Computed values

compound, space group, system, theory, remark, result
CsLuW2O8 (cesium lutetium tungsten oxide), P2/c, conduction electrons, r²SCAN + spin-orbit coupling, "The electrons are so heavy that they may hop rather than move in bands, which the calculation assumes", 300 K Seebeck coefficient when doped to 1e+18 carriers per cubic centimeter -707 μV/K; 300 K Seebeck coefficient when doped to 1e+19 carriers per cubic centimeter -508 μV/K; 300 K Seebeck coefficient when doped to 1e+20 carriers per cubic centimeter -311 μV/K; 300 K Seebeck coefficient when doped to 1e+21 carriers per cubic centimeter -122 μV/K
HfVP, Pnma, -, DFT (r2SCAN), -, phonon free energy at 50 K 46 meV per atom; phonon free energy at 100 K 44 meV per atom; phonon free energy at 200 K 32 meV per atom; phonon free energy at 298 K 11 meV per atom; phonon free energy at 600 K -95 meV per atom; phonon free energy at 1000 K -293 meV per atom
MgZnTe2 (magnesium zinc telluride), Pmc21, -, r²SCAN and r²SCAN+rVV10, signs depend on the cell's orientation, lattice-mediated part of the Pockels coefficient r33 0.06 pm/V; lattice-mediated part of the Pockels coefficient r23 0.07 pm/V; lattice-mediated part of the Pockels coefficient r42 0.05 pm/V; lattice-mediated part of the Pockels coefficient r13 0.13 pm/V; lattice-mediated part of the Pockels coefficient r51 -0.02 pm/V
Mo2Ga2C (molybdenum gallium carbide), P63/mmc, -, DFT (r2SCAN), -, average linear thermal expansion coefficient at 1000 K 8.9 ×10⁻⁶ K⁻¹; average linear thermal expansion coefficient at 1300 K 9.0 ×10⁻⁶ K⁻¹
double perovskite strontium zinc tungstate, P21/c, -, DFT (r2SCAN), -, rms vibrational amplitude of Sr in the a direction at 298 K 0.089 Å; u_rms(Sr) along b at 298 K 0.094 Å; √⟨u_c²⟩ of Sr at 298 K 0.092 Å; rms vibrational amplitude of Zn in the a direction at 298 K 0.077 Å; u_rms(Zn) along b at 298 K 0.076 Å; √⟨u_c²⟩ of Zn at 298 K 0.081 Å
CaCuP2O7, P21/c, at a temperature of 300 K, DFT (r2SCAN), -, lattice thermal conductivity along the a axis within a single 100 nm grain 2.0 W/(m K); κL ∥ b (within one 100 nm grain) 2.6 W/(m K); lattice thermal conductivity κL of an individual 100 nm crystallite along the c axis 2.3 W/(m K)
Sr3Al2Ge4, C2/m, -, HSE06 + spin-orbit coupling, -, σ/τ at zero doping and T = 300 K 3.1 ×10¹⁸ per Ω m s; σ/τ at zero doping and T = 600 K 5.2 ×10¹⁸ per Ω m s; σ/τ at zero doping and T = 900 K 8.1 ×10¹⁸ per Ω m s
SrCaAuSb, F-43m, -, r²SCAN and r²SCAN+rVV10, -, static εr 35.7
Te2O5 (tellurium pentoxide), P21, holes, r²SCAN + spin-orbit coupling, -, peak thermoelectric power factor per relaxation time at 300 K 9.7 ×10¹⁰ W/(m K² s); peak thermoelectric power factor per relaxation time at 600 K 17 ×10¹⁰ W/(m K² s); peak thermoelectric power factor per relaxation time at 900 K 22 ×10¹⁰ W/(m K² s)
Cs2H6TeO6Cl2, P21/c, -, DFT (r2SCAN), -, phonon free energy at 50 K 140 meV per atom; phonon free energy at 100 K 137 meV per atom; phonon free energy at 200 K 123 meV per atom; phonon free energy at 298 K 104 meV per atom; phonon free energy at 600 K 13 meV per atom; phonon free energy at 1000 K -154 meV per atom
Ba4In2Te2Se5, P4/mbm, -, r²SCAN+rVV10, -, mean Ba on-site force constant 59 N/m; mean In on-site force constant 136 N/m; mean Te on-site force constant 79 N/m; mean Se on-site force constant 83 N/m
PtS, P42/mmc, -, DFT (r2SCAN), -, average static dielectric constant 13.7; average polar phonon energy 16 meV; mean phonon energy 31 meV